Computed values

Pt3Cd3AlAs [Pmm2] by DFT-PBEsol → density of states within about 0.2 eV of the Fermi level 0.279 states/eV per atom
CdZnS2 [P3m1, trigonal], +2% biaxial strain in the (0001) plane, other dimensions held by DFT-PBEsol → lowest optical phonon at the zone centre (negative if imaginary) 54.99 cm⁻¹
BaCaNb2O6 [Amm2, orthorhombic] by SevenNet-0 (machine-learned potential) → volume 13.9 Å³/atom
LiOsCa2O6 [Fm-3m, cubic], at 12 GPa by DFT-PBE → volume 10.5 Å³/atom
Ge2SiN4 [Cc] by HSE06@PBE → calculated band gap 4.12 eV
Pb2SnGe [P-4m2, tetragonal], -2% uniaxial strain along [110] by DFT-PBEsol → volume 34.6 Å³/atom
Al3AgSn [Cm] by DFT-PBE → density of states within about 0.2 eV of the Fermi level 0.408 states/eV per atom
SiS2-type BeCl2, +2% biaxial strain in the (100) plane by rVV10 → electron effective mass 0.42 m_e
HgZrTa2O8 [Cm] by HSE06@PBE → calculated smallest direct gap 3.277 eV
InGaN2 [P3m1], +3% uniaxial strain along [11-20] by DFT-PBE → volume 14.1 Å³/atom
hcp Ag [P63/mmc] by MACE-MPA-0 (machine-learned potential) → elastic constant C44 23.38 GPa, Poisson's ratio (Hill average) 0.345, longitudinal speed of sound in a polycrystal 3.424 km/s, transverse speed of sound in a polycrystal 1.664 km/s, elastic Debye temperature 212.3 K [expt.: Ag (fcc, Fm-3m): Poisson's ratio 0.37, transverse speed of sound 1690 m/s; Ag (phase not stated): longitudinal speed of sound 3.65 km/s (bulk (plate) velocity), Debye temperature 215 K (35 to 873 K, calorimetric, heat capacity Debye fit)]
Cd2I3Cl [R-3m], -0.8% biaxial strain in the (0001) plane by vdW-DF-cx → electron effective mass 0.41 m_e